Simulation summary

r²SCAN+rVV10 run on Cs3AuBr (#40) finished: mean Bader charge (Cs) = 0.59 e, mean Bader charge (Au) = -0.87 e, mean Bader charge (Br) = -0.85 e
r²SCAN+rVV10 shifted to the HSE06 gap run on U2SnS6 (#12) finished: computed onset above band gap = 0.14 eV, onset of direct absorption at 10 per μm = 1.79 eV, direct absorption at 589 nm = 18 per μm, efficiency of an ideal solar cell 0.5 μm thick by direct absorption = 27.4 %
DFT-r2SCAN run on YZr4N4 (I4/m) finished: colour CIELAB (L*) = 83, colour CIELAB (a*) = -5, colour CIELAB (b*) = 10, colour CIELAB (C*) = 11
DFT-r2SCAN run on FeNi2Zn (#123) finished: shear modulus = 74.2 GPa, Young's modulus = 195 GPa, Poisson ratio = 0.32, density = 8.67 g/cm³, hydrostatic bulk modulus = 175 GPa, universal anisotropy index = 1.3
DFT-r2SCAN run on Y6Mg5Ga (#65) finished: mean Bader charge (Y) = 1.09 e, mean Bader charge (Mg) = -0.85 e, mean Bader charge (Ga) = -2.33 e
DFT-r2SCAN run on LaNi2Al (#51) finished: mean Bader basin volume (La) = 22.1 Å³, mean Bader basin volume (Ni) = 16.2 Å³, mean Bader basin volume (Al) = 17.1 Å³
DFT-r2SCAN run on Y8Mg2In (#12) finished: mean Bader basin volume (Y) = 27.0 Å³, mean Bader basin volume (Mg) = 32.6 Å³, mean Bader basin volume (In) = 47.0 Å³
DFT-r2SCAN run on ZrNi4Ag (#216) finished: net magnetic moment = 0.00 μB/atom